Simulation summary

At the vdW-DF3-opt1 level, Ti2Si in I4/mcm shows a mean density of states in a window of roughly ±0.4 eV centred on EF of 0.669 states/eV per atom.

According to r²SCAN, LaAgPt2Zn2 in Cccm (on the lattice of LaAgPt2Al2) has a mean density of states in a window of roughly ±0.4 eV centred on EF of 0.468 states/eV per atom.

At the PBEsol level, Ti3GaN in P4/mbm shows a mean density of states in a window of roughly ±0.4 eV centred on EF of 0.823 states/eV per atom, a GH of 62.20 GPa, a Young's modulus (Voigt–Reuss–Hill average) of 167.2 GPa, an elastic stiffness constant C11 of 289.2 GPa, an elastic stiffness constant C12 of 110.5 GPa and an elastic stiffness constant C13 of 140.8 GPa.

According to rMS-RPBEl, YHf2Ir2 in Fmmm has a mean density of states in a window of roughly ±0.4 eV centred on EF of 0.766 states/eV per atom.